Calculated properties

1. MgSnAsP in I212121, B on Sn's site: the study of a defect (r2SCAN+rVV10, against HSE06's band edges) defect formation energy for a midgap Fermi level, minimized over the allowed atomic chemical potentials 2.37 eV
2. enstatite (MgSiO3), N substituting for O (NO): the study of a defect (r2SCAN, against HSE06's band edges) defect formation energy for a midgap Fermi level, minimized over the allowed atomic chemical potentials 1.70 eV